DFT results

According to r²SCAN+rVV10, AgCuCdSnSe<sub>4</sub> in I-4 (at 300 K) has a lattice thermal conductivity of 1.3 W/(m K), an isotopically pure κ<sub>ph</sub> of 1.3 W/(m K), a phonon thermal conductivity κ<sub>ph</sub> in grains of size 100 nm of 0.89 W/(m K), a lattice contribution to the thermal diffusivity of 0.84 mm²/s, a volumetric heat capacity at constant volume of 1.54 MJ/(m³ K) and a heat-capacity-weighted anharmonic phonon linewidth as a percentage of frequency of 4.6.
According to r²SCAN+rVV10, W<sub>3</sub>MoSe<sub>2</sub>S<sub>6</sub> in P3m1 (at 300 K) has a lattice thermal conductivity of 85 W/(m K), an isotopically pure κ<sub>ph</sub> of 110 W/(m K), a phonon thermal conductivity κ<sub>ph</sub> in grains of size 100 nm of 25 W/(m K), a lattice contribution to the thermal diffusivity of 45 mm²/s, a volumetric heat capacity at constant volume of 1.91 MJ/(m³ K) and a heat-capacity-weighted anharmonic phonon linewidth as a percentage of frequency of 0.17.